{"formula": "AgCuO", "sg": "Cmme", "xc": "MACE-MPA-0 (machine-learned potential)", "remark": "doubtful: it relaxed to a cell whose proportions differ from the given one's by over 8%", "volume [Å³ per atom]": 15.8}
{"formula": "hexagonal Li2Fe3TeO8", "sg": "P6_3mc, no. 186", "case": "under an applied pressure of 3 GPa", "xc": "SevenNet-0 (machine-learned potential)", "volume [Å³ per atom]": 10.7}
{"formula": "hexagonal Mg2MoN2Cl", "sg": "P-6m2, no. 187", "xc": "revPBE", "volume [Å³ per atom]": 13.7}
{"formula": "triclinic ScGaGeSiO7", "sg": "P1, no. 1", "case": "-3% (001) biaxial strain, out-of-plane dimension fixed", "xc": "optB88-vdW", "electron effective mass [electron masses]": 0.51}
{"formula": "rock-salt HfC", "sg": "Fm-3m, no. 225", "case": "(001) in-plane biaxial strain of -3%", "xc": "PBE", "remark": "without LO-TO splitting", "highest zone-center phonon [cm⁻¹]": 516}
{"formula": "orthorhombic FeIrNi2", "sg": "Pmm2, no. 25", "case": "+0.5% uniaxial strain parallel to [010]", "xc": "MACE-MPA-0 (machine-learned potential)", "energy relative to the unstrained cell [meV/atom]": 0.206, "uniaxial stress, positive in tension [GPa]": 1.083}
{"formula": "orthorhombic VTiGe2", "sg": "Immm, no. 71", "xc": "PBE", "density [g/cm³]": 6.596, "mean distance to the nearest neighbour [Å]": 2.577, "lattice constant a [Å]": 3.550, "lattice constant b [Å]": 4.605, "lattice constant c [Å]": 7.517, "mean distance from the V site to its 12 nearest neighbours [Å]": 2.821}
{"formula": "cubic Ta3Fe2NiC", "sg": "Fd-3m, no. 227", "xc": "PBE", "lattice constant a [Å]": 11.33}